First-principles data

compound	space group	system	functional	remark	result
Hf2InN	R-3m	C substituting for N, 1 in 7	r²SCAN	-	substitutional energy 0.91 eV
(100)-oriented ordered Mg0.2Cd0.8Se surface	I-4	4.8 Å thin film	HSE	-	conduction band minimum below the vacuum level 4.02 eV
Pt3NbTi2	Imma	-	GGA-PBEsol	-	average DOS within approximately ±0.4 eV of the Fermi level 0.831 states/eV per atom; spin polarization near the Fermi level 0.53 %; VRH shear modulus G 101.3 GPa; Young's modulus (Voigt–Reuss–Hill average) 264.9 GPa; maximum local spin moment 0.168 Bohr magnetons; Hill-averaged Poisson ratio 0.307
(100)-oriented Ga2InAuLa surface	Imm2	4.3 Å thin film	PET-OMat-S (machine-learned potential)	-	surface formation energy 0.78 J m-2
TlNa2PS4	I-42m	neutral P antisite on the Na site, 32-atom host supercell, chemical potentials taken from the elemental phases	HSE	doubtful: it includes the strain energy of another functional's geometry	E_form 4.66 eV
Rh4MnSr2Sb3	P-4m2	-	r²SCAN	not the ground state	average DOS within approximately ±0.4 eV of the Fermi level 0.598 states/eV per atom; spin polarization near the Fermi level -3.18 %; maximum local spin moment 4.202 Bohr magnetons
(100)-oriented Ni5Mo surface	Cmmm	7.1 Å thin film	EAM (force field)	-	surface formation energy 1.84 J m-2
SnTaS4	C2/m	-	mBEEF	doubtful: it includes the strain energy of another functional's geometry	E_f -0.64 eV/atom
Cu4Pd4Pt	I4/mmm	neutral vacant Cu site, simulation box of 27 atoms	r²SCAN+SOC	-	average DOS within approximately ±0.4 eV of the Fermi level 0.935 states/eV per atom
(10-10)-oriented Ga3RuZr2 surface	P6_3/mmc	13.5 Å thin film	vdW-DF3-opt2	doubtful: it includes the strain energy of another functional's geometry	surface formation energy 1.69 J m-2
HfPd5Zn	P4/mmm	neutral Pd vacancy (12-fold site), 28-atom cell	GGA-PBEsol	-	average DOS within approximately ±0.4 eV of the Fermi level 0.495 states/eV per atom
(11-20)-oriented ScYCSe surface	R3m	5.4 Å thin film	HSE	-	VBM depth below vacuum 3.93 eV
Au4FBr3	Cmm2	Zn substituting for Au (next to 2 Br), 1 in 16	r²SCAN+D3(BJ)	-	lattice constant a 5.771 Å; lattice parameter b 5.895 Å; cell parameter along the c axis 11.44 Å; average of the 2 shortest interatomic distances from the doping site 2.676 Å; change in average atomic volume -0.694 %
GaLaCaSi	Amm2	neutral vacant Ca site, simulation box of 28 atoms	r²SCAN	-	mean radial displacement of the defect's first coordination shell (positive outward) 0.071 Å; maximum host-atom displacement 0.195 Å
BeCsBr3	Cmc2_1	Se atom occupying a Br lattice site (next to 2 Be), 1 of 18 replaced	r²SCAN	-	calculated max. energy gap near EF 3.692 eV; calculated HOMO-LUMO gap 1.263 eV
(110)-oriented CuWTa2 surface	P4/mmm	4.6 Å thin film	r²SCAN	-	avg. NN distance rNN 2.598 Å; film thickness (nucleus to nucleus) 2.259 Å; shortest nearest-neighbor distance 2.576 Å